Simulation summary

Calculations on the aqueous [MnCl(OH)(H$_{2}$O)$_{4}$]⁺ ion (spin quintet, in an octahedral ligand field) with ωB97M-V/SMD//B3LYP-D4 with no outer waters yield a Wiberg bond order of the Mn–Cl bond of 0.49, a Mn-OH bond order (Wiberg) of 0.70 and a WBI for the Mn–O$_{water}$ bond of 0.21.